Computed values

An O atom (bonded to 2 Ga and 1 Zn; 3.42 Å from the defect) at an O vacancy (charge 0; the missing O was bonded to 2 Ga and 1 Zn; nearest metals Ga at 1.5 Å, Ga at 1.7 Å, Zn at 2.6 Å, Zn at 3.2 Å and Ga at 3.6 Å) in non-crystalline Ga-Zn oxide of metal composition Ga:Zn = 2:1 was studied in DFT (r2SCAN) (remark: not checked against measurements; a learned potential made the glass; with the core hole its sign may differ), where its O 1s XPS binding energy shift (initial-state approximation) referenced to the mean of all O sites in the defect-free film equals 0.74 eV and its initial-state O 1s core-level shift (CLS) from the same atom's binding energy in the pristine structure equals -0.02 eV.
A metal with a share of the trapped electrons at an O vacancy holding one H (charge -1; with two electrons trapped on metals) in In-Ga-Zn oxide (amorphous, 1:4:1 metal atomic ratio) was studied in r2SCAN ΔSCF (remark: not checked against measurements; a learned potential made the glass; without the cell's charged background, about 0.2 eV higher per unit of positive charge; some sites may ionize in a larger cell; some sites include a lasting rearrangement of the glass; most sites are probably less stable than at charge +1), where its Ga 2p core-level shift (CLS) averaged over 31 Ga sites and referenced to the mean Ga binding energy in the defect-free film equals -0.60 eV, its lower end of the range of Ga 2p binding-energy shifts ΔE_b at 31 Ga sites (zero at the Ga mean of the film without defects) equals -1.32 eV, its Ga 2p core-level binding energy shift relative to the Ga average in the defect-free film (maximum over 31 sites where the atom is Ga) equals 0.17 eV, its average Ga 2p chemical shift for gallium bonded to 3 O (23 sites, relative to the mean gallium binding energy in the defect-free film) equals -0.60 eV, its average Ga 2p chemical shift for gallium bonded to 4 O (4 sites, relative to the mean gallium binding energy in the defect-free film) equals -0.55 eV and its In 3d core-level shift (CLS) averaged over 11 In sites and referenced to the mean In binding energy in the defect-free film equals -0.60 eV.
An In atom (bonded to 6 O; 2.66 Å from the defect) at an O vacancy holding one H (charge -1; as H on metal; the missing O was bonded to 4 In; nearest metals In at 1.6 Å, In at 2.0 Å, In at 2.3 Å, In at 2.7 Å and In at 3.8 Å) in amorphous In-Ga-Zn oxide (In:Ga:Zn = 4:1:1) was studied in DFT (r2SCAN) (remark: not checked against measurements; a learned potential made the glass; it may ionize in a larger cell; metals trap two of the electrons, and in HSE06 such forms are almost never as stable as charge +1; without the cell's charged background, about 0.2 eV higher per unit of positive charge; with the core hole its sign may differ), where its In 1s XPS binding energy shift (initial-state approximation) referenced to the mean of all In sites in the defect-free film equals -0.13 eV and its initial-state In 1s core-level shift (CLS) from the same atom's binding energy in the pristine structure equals -0.10 eV.
Within DD-PBE0 on HSE06 geometries, lanthanum at the hafnium position (La(Hf)) in o-hafnium oxide (Pca21, orthorhombic) (charge +1, spin 1, about C1 symmetry, nucleus: La with 8 O at 2.28 to 3.03 Å, part of the defect, 4.7 Å from the atom with the most spin) (remark: a lower, rearranged state exists; the defect's images may have set the spin's place; the electron may be partly the host's own; the isotropic part lacks core polarization) is found to have a ¹³⁹La Fermi contact hyperfine coupling of 67.3 MHz and an anisotropic ¹³⁹La hyperfine coupling constant b (A∥ = a + 2b) of 22.3 MHz.
Within DD-r2SCAN, Sn on Si's site next to interstitial C in diamond cubic Si (Fd-3m) (net spin 1 μB at charge +1 and 0 μB at charge 0) is found to have a generalized coordinate change ΔQ, charge states +1/0 of 0.99 amu^½ Å and a largest atomic displacement between the +1 and 0 charge states of 0.11 Å.
HCHO* dissociation to CH2* + O* on CO/Ir(111) with 7.8 CO species/nm² (A = 1.03 nm²) was studied in harmonic transition-state theory on RPBE//rev-vdW-DF2 (remark: the layer rearranges into a higher form than its reference, and a lower one may exist; the reactant is unbound in this method, so this means little), where its log10 of the rate constant of the forward reaction in s⁻¹ at 200 °C equals 0.7, its log10 of the rate constant of the forward reaction in s⁻¹ at 300 °C equals 2.8 and its log10 of the rate constant of the forward reaction in s⁻¹ at 400 °C equals 4.3.
the reaction CH3OH* → CH2OH* + H* on Mo(110) precovered with 1.1 PhMe per nm² (1.75 nm² cell) was studied in rev-vdW-DF2 (remark: this method missed its lab check on clean surfaces' barriers; any barrier to entering the layer is left out), where its apparent activation energy relative to the gas-phase reactant equals -0.07 eV.
the decomposition of adsorbed Rh(Me-amd)(CO)2 into Rh(CH3NC(CH3)NCH2)(CO)2* plus H* on rhodium ((111) facet) preloaded with 7.6 CO per square nanometre (1.57 nm² cell, Me-amd: N,N'-dimethylacetamidinate) was studied in harmonic transition-state theory on rev-vdW-DF2 (remark: this method missed its lab check on clean surfaces' barriers; any barrier to entering the layer is left out; may be too fast, as any rise to the separated fragments isn't counted), where its log10 of the reactive sticking coefficient at 300 °C, neglecting site blocking by the layer equals 0.0.
An In atom (neighbours O at 2.11, 2.13, 2.14 and 2.22 Å; nearest metal Ga at 3.14 Å; 1.69 Å from the defect) with the most spin in its sphere at an O vacancy with one H 3.5 Å away (charge 0; as H on metal; the missing O was bonded to 1 In, 1 Ga and 2 Zn; the metals nearest to the vacant site are In at 1.7 Å, In at 2.2 Å, In at 2.3 Å, Zn at 2.9 Å and Ga at 3.4 Å) in In-Ga-Zn oxide (amorphous, 4:2:3 metal atomic ratio) was studied in DFT (r2SCAN) (remark: a learned potential made the glass; this form is never the stable one in HSE06), where its s-orbital spin population in the atom's PAW sphere equals 0.074 electrons, its spin-up minus spin-down p occupancy of the atom's PAW sphere equals 0.075 electrons and its atomic d spin population ρ_d within the PAW radius equals 0.009 electrons.
HfO2 in the antipolar Pbca structure, dual-substituted on the cation sublattice with 3.12% Mg and 6.25% Ta (fully relaxed Hf29Ta2MgO64 supercell, one special quasi-random structure) was studied in r2SCAN+rVV10, where its ECN of Ta equals 6.7, its average length of bonds to Ta equals 2.049 Å, its ECN of Hf equals 6.8, its average length of bonds to Hf equals 2.131 Å, its ECN of Mg equals 6.6 and its average length of bonds to Mg equals 2.173 Å.
Within rev-vdW-DF2, the reaction H2* + Br* → HBr* + H* on Al-terminated D023-ZrAl3(110) (remark: not checked against measurements) is found to have a reaction energy relative to isolated adsorbed species, without coadsorbate interactions of 1.40 eV.
Within RPBE, boron at a Σ13 (510)[001] symmetrical tilt grain boundary in body-centered cubic tungsten (solute coverage 1.3 atoms/nm²) (remark: the same calculation in r2SCAN missed its lab check) is found to have an E_seg at the most stable site (reference: most stable site in bulk W, negative = bound) of -4.37 eV.
The etch step (*N)3Si(NH2) + HF(g) → (*N)3SiF + NH3(g) (HF replacing NH2, with a neighbouring group of the surface as the proton's relay) on Si3N4 (amorphous, surface NH2: 4.3 nm⁻², surface NH: 4.3 nm⁻²) (reaction site: Si, initial bonds to N: 1.73, 1.73, 1.79 and 1.79 Å, bond broken: 1.73 Å, cell area: 1.16 nm²) was studied in transition-state theory on HSE06-D3(BJ)//r2SCAN+rVV10 (remark: r2SCAN+rVV10 missed its lab check on barriers; a higher saddle may lie on the way; its edge-sharing tetrahedra may be unusually reactive; one patch of a glass that a learned potential made; one site of one small amorphous model; the surface is metastable, as it has a lower form), where its base-10 logarithm of the reaction rate in s⁻¹ per unoccupied site, starting from the gaseous reactant at 1 Torr and 250 °C equals -2.9, its base-10 logarithm of the reaction rate in s⁻¹ per unoccupied site, starting from the gaseous reactant at 1 Torr and 600 °C equals -1.2, its log₁₀[k(25 °C)/s⁻¹] for reaction from the adsorbed complex equals -11.6, its log₁₀[k(250 °C)/s⁻¹] for reaction from the adsorbed complex equals -1.6 and its log₁₀[k(600 °C)/s⁻¹] for reaction from the adsorbed complex equals 3.6.
Within rev-vdW-DF2, the reaction CpH* → (Cp)* + H* on Si-terminated HfSi(210) (axes b < c < a) (remark: the saddle is mainly another motion than the bond's breaking) is found to have a breaking C-H bond distance at the TS of 1.13 Å, an imaginary frequency of the transition state (magnitude, rigid slab) of 199 cm⁻¹, a Q_ads^TS (Bader, net) of -0.40 e and a ZPE(TS) − ZPE(reactant state) of -0.03 eV.
Within DD-PBE0 on HSE06 geometries, the complex formed by calcium at the aluminum position and hafnium at the aluminum position (Ca(Al)–Hf(Al)) in α-alumina (charge +1, spin 1/2, about C1 symmetry, nucleus: Ca with 6 O at 2.06 to 2.41 Å, part of the defect, 4.07 Å from the atom with the most spin) is found to have a quadrupole coupling constant e²qQ/h of ⁴³Ca of -5.95 MHz and a spin density integrated over the atom's Voronoi cell of 0.015 electrons.
Within DD-r2SCAN + one-dimensional multiphonon theory with HSE06 coupling, As on O's site in monoclinic ZrO2 (P21/c) (on the O site with 3 Zr neighbours at a mean 2.09 Å, net spin 0 μB at charge +1 and 1 μB at charge 0, in a metastable form at charge +1) (remark: it has rearranged away from the named sites; a lower electronic state was found; one charge is never the lowest (negative U); the carrier changes its orbital on the way; from an extrapolated curve; near or past the s-wave limit, so it only shows fast capture; such values missed their lab check badly, and real capture can be far faster) is found to have a σ_n (direct multiphonon, 300 K, q = +1) of 7.5e-14 cm².
Within HISS, oxygen interstitial near the heterointerface of an amorphous Al2O3 film on amorphous InGaZnO4 (on the a-InGaZnO4 side, 4.4 Å from interface 1, bonds: 2 O at charge +2, 2 Ga and 1 Zn at charge -2, Fermi level at the valence band maximum of a-InGaZnO4, chemical potential from O2 molecules) (remark: one site in one model; the defect moves or rebonds away from this site; not converged with the cell's size; not checked against measurements) is found to have a ΔE_f, charge state -1 of 3.05 eV.
The etch step (*O)SiF3 + HF(g) + NH3(g) → *OH + NH3(g) + SiF4(g) (HF breaking the last Si-O back bond, with NH3 as the proton's relay; once the site has reacted with 1 HF) on amorphous SiO2 with 4.1 OH per nm² (at a site where one Si atom starts bonded to F at 1.56, F at 1.57, F at 1.57, O at 1.59 Å, 1.45 nm² cell) was studied in ωB97M-V//r2SCAN+rVV10 (remark: not checked against measurements; one patch of a glass that a learned potential made; one site of one small amorphous model; the product is barely a minimum; the surface is metastable, as it has a lower form), where its reaction energy from the separated reactants to the adsorbed products, before desorption equals -0.99 eV.
Within DD-PBE0 on HSE06 geometries, iridium at the gallium position (Ir(Ga)) in monoclinic IGZO (P2/m, monoclinic) (Ga and Zn ordered in rows, charge 0, spin 1, about Cs symmetry, nucleus: O with 2 Zn at 1.96 Å, 1 Ga at 2.04 Å and 1 Ir at 2.10 Å, 2.1 Å from the atom with the most spin) is found to have a ¹⁷O hyperfine coupling (A_xx + A_yy + A_zz)/3 of -47.1 MHz, a ¹⁷O dipolar hyperfine coupling T (A∥ = a_iso + 2T) of -8.10 MHz, a C_Q(¹⁷O) of -2.48 MHz and a spin density integrated over the atom's Voronoi cell of 0.200 electrons.
Within r2SCAN+rVV10, the ligand transfer O* + SO2Cl2 → O-SO2Cl* + Cl*, which hands Cl to a top Y atom (originally bonded to 5 O) on adsorbate-free Y2O3(111) (bixbyite) (cell area 1.94 nm²) is found to have a bond length of the newly formed Cl–Y bond in the product state of 2.90 Å and a bond length of the newly formed S–O bond in the product state of 1.50 Å.
An In atom (neighbours O at 2.06, 2.18 and 2.18 Å; H at 1.71 Å; nearest metal In at 3.39 Å; 1.71 Å from the defect) at interstitial H (charge -1; as H on metal; nearest metals In at 1.7 Å, In at 2.5 Å, In at 3.1 Å, In at 3.3 Å and In at 3.4 Å) in non-crystalline In-Zn oxide of metal composition In:Zn = 5:1 was studied in DFT (r2SCAN) (remark: not checked against measurements; a learned potential made the glass; usually not the lowest form at this charge; includes a lasting rearrangement of the glass; without the cell's charged background, about 0.2 eV higher per unit of positive charge; with the core hole its sign may differ), where its In 1s XPS binding energy shift (initial-state approximation) referenced to the mean of all In sites in the defect-free film equals 0.17 eV and its initial-state In 1s core-level shift (CLS) from the same atom's binding energy in the pristine structure equals -0.22 eV.
Within RPBE//r2SCAN+rVV10, the reaction Ga(NMe2)* + F* + HNMe2(g) → Ga(NMe2)2* + HF(g) at the added Ga atom (originally bonded to 6 F) on GaF3(01-12) with one added GaF3 unit (cell area 2.01 nm²) (remark: not checked against measurements; a state may be metastable) is found to have a reaction energy of the ligand's uptake of 0.35 eV.
gaseous ReBr5 (name: rhenium pentabromide) was studied in binary-encounter-Bethe (BEB) theory on G0W0 levels//ωB97X-D3(BJ) (remark: not checked against measurements), where its rate coefficient for ionization by electron impact (Maxwell–Boltzmann distribution, k_BT_e = 2 eV) equals 1.1e-15 m³/s, its rate coefficient for ionization by electron impact (Maxwell–Boltzmann distribution, k_BT_e = 3 eV) equals 8.2e-15 m³/s, its rate coefficient for ionization by electron impact (Maxwell–Boltzmann distribution, k_BT_e = 5 eV) equals 4.9e-14 m³/s and its rate coefficient for ionization by electron impact (Maxwell–Boltzmann distribution, k_BT_e = 10 eV) equals 2.3e-13 m³/s.
Within LAK on r2SCAN geometries, an In atom (neighbours O at 2.10, 2.10, 2.20, 2.21, 2.26 and 2.34 Å; nearest metal Ga at 3.08 Å; 4.64 Å from the defect) at an O vacancy holding one H (charge 0; as H on metal; the missing O was bonded to 1 In and 2 Ga; nearest metals Ga at 1.7 Å, In at 2.1 Å, Ga at 2.4 Å, In at 3.0 Å and Ga at 3.6 Å) in non-crystalline In-Ga oxide of metal composition In:Ga = 1:2 (remark: a learned potential made the glass; it may ionize in a larger cell; this form is never the stable one in HSE06) is found to have a s-orbital spin population in the atom's PAW sphere of 0.003 electrons, a spin-up minus spin-down p occupancy of the atom's PAW sphere of 0.001 electrons and an atomic d spin population ρ_d within the PAW radius of 0.001 electrons.